| formula | method | remark | result |
|---|---|---|---|
| Σ77 (8-23)[11-2] symmetric tilt grain boundary in bcc W | RPBE | the same calculation in r2SCAN missed its lab check | grain boundary energy 2.524 J/m² |
| the (114)[1-10] symmetric tilt grain boundary in β-Sn | r²SCAN | this method missed its lab check; r2SCAN puts another bulk phase lower; a lower structure may exist; may depend on the cell's size; sensitive to the k-points | grain boundary energy 0.223 J/m²; excess volume per area 0.36 Å |
| (32-52) twin in hexagonal close-packed hafnium | PBEsol | the same calculation in r2SCAN missed its lab check; a lower structure may exist; may depend on the cell's size; the boundary is a wide layer | grain boundary energy 0.844 J/m² |
| (-103) twin grain boundary in monoclinic HfO2 | PBEsol | not checked against measurements; a lower structure may exist; may depend on the cell's size | grain boundary energy 1.512 J/m² |
| (311) twin boundary in rutile SnO2 | PBEsol | not checked against measurements | grain boundary energy 0.924 J/m² |
| hcp Zr (30-32)[1-210] symmetric tilt grain boundary | PBEsol | the same calculation in r2SCAN missed its lab check; a lower structure may exist; may depend on the cell's size | grain boundary energy 0.466 J/m² |
| Σ41 (540)[001] symmetric tilt grain boundary in diamond-cubic Si | PBEsol | not checked against measurements; may depend on the cell's size | grain boundary energy 0.542 J/m² |
| Σ17 (530)[001] symmetric tilt grain boundary in CsCl-type IrAl | r²SCAN | not checked against measurements | grain boundary energy 1.499 J/m²; excess volume per area 0.42 Å |
| the asymmetric 41.0° grain boundary (1 -11 7)/(3 -3 1) (Σ57) in bcc Mo | r²SCAN | not checked against measurements | grain boundary energy 2.3 J/m² |
| (31-41) twinning boundary in the WC-type phase of WC | RPBE | not checked against measurements | grain boundary energy 3.423 J/m² |
| Cu (fcc) GB Σ9 (5 5 11)/(1 1 13) (asymmetric tilt about [1-10]) | r²SCAN | this method missed its lab check; may depend on the cell's size | grain boundary energy 0.684 J/m²; excess volume per area 0.15 Å |
| the (213) twin boundary in θ-CuAl2 | r²SCAN | not checked against measurements; may include another fault beside the boundary | grain boundary energy 0.355 J/m²; excess volume per area 0.09 Å |
| symmetric tilt grain boundary (113)[1-10] of C11b-type MoSi2 | r²SCAN | not checked against measurements | grain boundary energy 2.186 J/m²; excess volume per area 0.45 Å |
| the (31-44) twin boundary in WC-type TaN | RPBE | not checked against measurements; a lower structure may exist | grain boundary energy 2.895 J/m² |
| rock-salt ZrN Σ3 (110)/(114)[1-10] asymmetric tilt grain boundary | PBEsol | not checked against measurements | grain boundary energy 1.586 J/m² |
| the asymmetric 43.2° grain boundary (5 -8 4)/(-10 -2 1) (Σ35) in fcc Rh | r²SCAN | not checked against measurements | grain boundary energy 1.72 J/m² |
| (100) TB in β-Ga2O3 | r²SCAN | not checked against measurements | grain boundary energy 0.011 J/m²; excess volume per area -0.02 Å |
| fcc Al with a Σ19 (532)[-111] symmetric tilt grain boundary | PBEsol | the same calculation in r2SCAN missed its lab check | grain boundary energy 0.559 J/m² |
| (43-72) twin in hexagonal close-packed ruthenium | RPBE | the same calculation in r2SCAN missed its lab check | grain boundary energy 1.922 J/m² |
| the Σ9 (114)[1-10] symmetric tilt grain boundary in bcc Ta | r²SCAN | this method missed its lab check; may include another fault beside the boundary; may depend on the cell's size | grain boundary energy 1.257 J/m²; excess volume per area 0.20 Å |
| asymmetric 40.5° grain boundary (5 -14 3)/(-5 -13 6) (Σ23) in CsCl-type RhAl | r²SCAN | not checked against measurements | grain boundary energy 1.72 J/m² |
| Σ31 (651)[-111] symmetric tilt grain boundary in fcc Ir | RPBE | the same calculation in r2SCAN missed its lab check | grain boundary energy 1.634 J/m² |
| (-102) twin grain boundary in monoclinic ZrO2 | HSE06 | not checked against measurements | grain boundary energy 0.934 J/m² |
| the asymmetric 67° grain boundary (0 1 -3)/(-3 -2 3) in D023 Al3Zr | PBEsol | not checked against measurements | grain boundary energy 1.21 J/m² |